Calculations on (Nd, Ta) co-doped anatase TiO2 (1 Nd_Ti + 1 Ta_Ti in 16 f.u.) (stress-free P1 structure, lowest-energy arrangement identified, parent anatase axes, a ≤ b) with r²SCAN+rVV10 (remark: not checked against measurements; functionals disagree on whether it's polar; includes local shifts around the defects) yield a mean Ti polar displacement along the a axis of 0.018 Å, an avg. Ti polar shift ∥ b of 0.008 Å and a mean Ti polar displacement along the c axis of 0.030 Å.